## Zr3SnO8 [R-3]
PW91 results
theoretical band gap E$_{g}$: 3.28 eV

## Cr3Fe3Sn2 [P-6m2], +2% uniaxial strain along [0001], other dimensions held
PBE results
mean nearest-neighbour distance: 2.467 Å
minimum first-shell coordination distance d$_{min}$ of Sn: 2.755 Å
distance from tin to the furthest atom in its first coordination sphere: 2.891 Å

## tetragonal ordered InP$_{0.5}$As$_{0.5}$ [P$\bar{4}$m2]
PBEsol results
remark: without LO-TO splitting
highest phonon wavenumber at q = 0 (without LO–TO splitting): 293 cm^-1

## HfZrGe2O8 [I-4], +1.5% biaxial strain in the (001) plane
SevenNet-0 (machine-learned potential) results
volume: 10.9 Å³ per atom

## monoclinic ZrTiV$_{2}$Co$_{4}$Si$_{4}$ [Pm], +2% biaxial strain in the (001) plane, other dimensions held
PBE results
N(E) within ~0.4 eV of E$_{F}$: 0.860 states/eV per atom
total energy per atom referenced to zero strain: 13.16 meV per atom
average in-plane normal stress (+ tensile, − compressive): 7.792 GPa

## tetragonal Sb$_{2}$Te [P4/nmm]
PBE+D3(BJ) results
volume: 27.8 Å³ per atom

## HgV2P4O14 [P-1], -3% biaxial strain in the (010) plane
AM05 results
remark: doubtful
total energy per atom referenced to zero strain: 8.265 meV per atom
average in-plane normal stress (+ tensile, − compressive): -3.883 GPa

## orthorhombic W$_{4}$Mo$_{3}$ [Fmm2], +1% uniaxial strain along [010]
PBEsol results
N(E) within ~0.2 eV of E$_{F}$: 0.511 states/eV per atom
total energy per atom referenced to zero strain: 1.687 meV per atom
applied uniaxial stress (σ > 0 for tension): 3.693 GPa